Simulation summary

When O₄V₃ in I4/mmm is calculated with DFT (r2SCAN), the shear modulus is 104 GPa and the Young's modulus (Y) is 266 GPa.
When CaFeHfMnO₆ in P2₁ is calculated with DFT (r2SCAN), the shear modulus is 77 GPa and the Young's modulus (Y) is 202 GPa.
When AsBaCs in F4̄3m is calculated with DFT (r2SCAN), the shear modulus is 5 GPa and the Young's modulus (Y) is 14 GPa.
When Ca₂Si in P6̄2m is calculated with r2SCAN+rVV10, the shear modulus is 29 GPa and the Young's modulus (Y) is 70 GPa.
We ran r2SCAN+U+rVV10 on 2H delafossite CuInO₂ and found that its shear modulus is 38 GPa and its Young's modulus (Y) is 104 GPa.
We ran DFT (r2SCAN) on Fe₂PdSi₂ in C2/m and found that its shear modulus is 62 GPa and its Young's modulus (Y) is 161 GPa.
When C₄Re₃Ta₄ in I4/mmm is calculated with DFT (PBEsol), the shear modulus is 205.8 GPa and the Young's modulus (Y) is 516 GPa.
We ran DFT (r2SCAN) on As₂CoRuTiV in P2₁/m and found that its shear modulus is 89 GPa and its Young's modulus (Y) is 229 GPa.
When Pd2SnS12 in P-1 is calculated with r2SCAN+rVV10, the shear modulus is 11 GPa and the Young's modulus (Y) is 29 GPa.
We ran DFT (r2SCAN) on Ca2NiPdNH in Pmmm and found that its shear modulus is 42 GPa and its Young's modulus (Y) is 108 GPa.
We ran DFT (r2SCAN) on B22C7 in P1 and found that its shear modulus is 245 GPa and its Young's modulus (Y) is 556 GPa.
We ran r2SCAN+rVV10 on Cr₄K₄SeTe₇ in P3m1 and found that its shear modulus is 25 GPa and its Young's modulus (Y) is 63 GPa.